[DFT-r2SCAN] Cl7CrCs3 (P21/c, no. 14): average on-site plus induced spin moment μ_s per Cr = 2 Bohr magnetons
[DFT-r2SCAN] SrMnS2 (Cmcm): average on-site plus induced spin moment μ_s per Mn = 4.78 Bohr magnetons
[DFT-r2SCAN] Fe4MgNiO8 (R3m, no. 160): average on-site plus induced spin moment μ_s per Ni = 1.96 Bohr magnetons
[r2SCAN+U] Mg(VO)2(PO4)2·4H2O (I4/m, no. 87): average on-site plus induced spin moment μ_s per V = 1 Bohr magnetons